Calculated properties

r2SCAN+rVV10 predicts that a 4-atom Mo cluster on TiN(111), with a full layer of F in the places of the next N (remark: an idealized termination; this method missed its lab check; reactions weren't searched for, so a lower one may exist) has an energy of the surface-bond-breaking configuration relative to the lowest-energy intact configuration of -4.46 eV.

r2SCAN+rVV10 predicts that a Pt cluster of 2 atoms on the Si(111) surface, each top Si site bearing a single CH3 (remark: this method missed its lab check; reactions weren't searched for, so a lower one may exist) has an energy of the surface-bond-breaking configuration relative to the lowest-energy intact configuration of -2.60 eV.